DFT results

crystal; symmetry; system; functional; remark; result
aqueous conversion of [Pd(SO4)(OH)(H2O)2]⁻ (square planar, singlet, ligand bound by 1 sulfuryl O) to [Pd(SO4)(OH)(H2O)]⁻ (square planar, singlet, ligand bound by 2 sulfuryl O); -; "balanced by liquid water; ligand, in any protonation state: sulfate"; ωB97M-V/SMD//B3LYP-D4 with no outer waters; not checked against measurements; standard Gibbs energy change at 25 °C 2.2 kJ mol⁻¹
h-BN; P63/mmc; C on B's site next to a vacancy of N, at the measured lattice, charge -1, spin 1/2, about C1 symmetry, nucleus: C with 2 B at 1.55 to 1.71 Å and 1 N at 1.60 Å, part of the defect and with the most spin; DD-PBE0 on HSE06 geometries; this charge is never the stable one; "¹³C Fermi contact term a 79.4 MHz; b(¹³C) (where A∥ = a + 2b) 59.0 MHz; atomic spin population (Voronoi partitioning) 0.632 electrons"
Al(CH₃)₃* → Al(CH₃)₂* + CH₃* on Al-terminated Al₃Ti(110) with 3.6 N(CH₃)₂ nm⁻² preadsorbed; -; simulation cell of 1.4 nm² in the surface plane; rev-vdW-DF2; "this method missed its lab check on clean surfaces' barriers; the layer rearranges into a higher form than its reference, and a lower one may exist; an adsorbed state may be short-lived; the barrier may be far too high, as the top wasn't joined to the reactant; no saddle, as the path falls straight to the products; further bonds break past the saddle"; energy of the highest point on the proposed reaction path with respect to the isolated adsorbed products 1.14 eV
(111)-oriented germanium in which every top surface atom carries one H atom; -; "etch step (*Ge)GeH3 → *GeH + GeH2(g) (GeH2 leaving; once the site has reacted with 2 H2), periodic slab with a lateral area of 1.25 nm²"; HSE06-D3(BJ)//r²SCAN+rVV10; its k-points omit Γ, so the gap may be too wide; "calculated initial thin-slab band gap including surface states 1.88 eV; highest occupied orbital energy of the initial slab on the absolute vacuum scale -4.91 eV; slab LUMO energy vs. vacuum before the reaction step -3.04 eV"
alpha-quartz SiO₂; -; carbon substitutional on silicon paired with hydrogen at an interstitial site, M_tot = 1 μ_B at q = 0, M_tot = 0 μ_B at q = -1, metastable state at q = -1; r2SCAN; "it has rearranged away from the named sites; one charge is never the lowest (negative U); such values missed their lab check"; "relaxation energy in charge state 0, from the equilibrium geometry of charge state -1 2.07 eV; Huang–Rhys factor for lattice relaxation after the charge-state change -1 → 0, evaluated in charge state 0 37; ħω_eff, charge state q = 0, along the 0/-1 configuration coordinate 50 meV; relaxation energy in charge state -1, from the equilibrium geometry of charge state 0 1.89 eV; Huang–Rhys factor for lattice relaxation after the charge-state change 0 → -1, evaluated in charge state -1 31; ħω_eff, charge state q = -1, along the 0/-1 configuration coordinate 55 meV"
wurtzite-structure CdSe (P6₃mc) with an Cl concentration of 1.1×10²¹ cm⁻³, i.e. 6.25% of the Se replaced; -; neutral dopant repeated periodically, cell clamped at the dopant-free r2SCAN+rVV10 lattice, SO coupling ignored; TASK on r²SCAN geometries; the same calculation in HSE06 missed its lab check; "Fermi energy referenced to the VBM 3.227 eV; absorption-edge blueshift 1.196 eV; electron effective mass from the plasma frequency 0.486 m_e; ω_p (unscreened) 1.77 eV"
reaction Ru(MeCp)2* → Ru(cyclo[C(CH2)CHCHCHCH])(MeCp)* + H* on Ru(0001) precovered with 7.5 CO per nm²; -; simulation cell of 1.59 nm² in the surface plane; RPBE//rev-vdW-DF2; -; transition-state destabilisation relative to the clean surface, both energies referenced to the gas (positive = less stable) 0.97 eV
m-ZrO₂; -; chlorine substitutional on oxygen paired with an oxygen vacancy, charge +1, on the O site with 3 Zr at 2.05 to 2.16 Å, atom: Cl with 4 Zr at 2.48 to 2.72 Å and 7 O at 2.58 to 3.06 Å, part of the defect; r²SCAN ΔSCF; such values missed their lab check, which had only other elements; "Cl 2p core-level binding energy shift relative to substitutional Cl on the O site in charge state +1 0.11 eV; Cl 2p BE shift due to initial-state effects, relative to the Cl-on-O defect at q = +1 0.26 eV; final-state relaxation contribution to the Cl 2p BE shift (reference: Cl on the O sublattice at charge +1) -0.15 eV"
A-La₂O₃; -; aluminum substitutional on lanthanum paired with an yttrium substitutional on lanthanum, charge -1, spin 1/2, about Cs symmetry, nucleus: Al with 4 O at 1.78 to 1.82 Å, 1 Y at 3.19 Å and 2 La at 3.24 Å, part of the defect, 3.19 Å from the atom with the most spin; PBEsol on HSE06 geometries; the isotropic part lacks core polarization; "a_iso(²⁷Al) 17.1 MHz; ²⁷Al anisotropic hyperfine constant b (A∥ = a + 2b) 0.33 MHz"
W-for-Si substitution at the Si-terminated CoSi₂(111)/N-terminated TaN(0001) (WC-type) CSL interface; -; interfacial solute density of one atom per 0.86 nm², 7:12 surface cells in coincidence at 10.9°, TaN side strained by -2.2% and -2.2%; RPBE; "the same calculation in r2SCAN missed its lab check; an idealized interface, with no sites tried inside the TaN; a lower structure may exist; the clean interface may be only metastable; the conductor would break within itself first; the fracture surfaces are metastable"; solute-induced change in the work of separation per solute atom in the Rice-Wang model, solute on the TaN side after fracture (negative = embrittling) 0.77 eV
bare AlN(101̄0) surface; -; reaction N2H4 → NHNH2* + H* (dissociative adsorption), 0.93 nm² slab cell; rev-vdW-DF2//r²SCAN+rVV10; r2SCAN+rVV10 missed its lab check on barriers; "transition-state energy relative to the adsorbed state 0.06 eV; saddle-point energy relative to the separated reactants -2.46 eV; reverse activation energy 0.63 eV"
Si₄O₅N₂/Si(001) stack; -; "Si atom (bonded to 1 H at 1.47 Å, 1 N at 1.71 Å and 2 Si at 2.33 to 2.35 Å; bonded to the added H; 1.2 Å into the Si from the interface) at interstitial H (charge 0; spin moment 1 μB; at the interface) in a stack"; PBEsol ΔSCF on HSE06 geometries; "atoms' shifts narrowly missed their lab check; one small model of the interface; the mean of any spin-split line; atoms move off their sites; the frozen core made Si's shifts 12% too large in test molecules"; BE(Si 2p) − mean BE(Si 2p inside defect-free Si) 0.38 eV